Simulation summary

## rhombohedral GeBi2Te4 (No. 166), -1% (0001) biaxial strain
HSE06 results
calculated energy gap: 0.99 eV
experiment: unstrained GeBi2Te4 (R-3m): band gap 0.18 eV